Calculated properties

BEEF-vdW on rev-vdW-DF2 geometries gives an ordered monolayer of the silanetriol C4H12O3Si (O-H* + R-Si(OH)3 → O-Si(OH)2R* + H2O, R = butyl) on hydroxyl-covered m-ZrO$_{2}$($\bar{1}$11) bearing 4.5 bridging OH/nm² (remark: not checked against measurements; the silanes aren't cross-linked; a small difference, which magnifies errors; at one density or more, includes a rearrangement of the surface; at one density or more, protons moved, so the layer isn't quite the equation's product) a reaction energy per added molecule (on going from 2.25 to 4.51 per nm², negative if favourable) of -0.3 eV.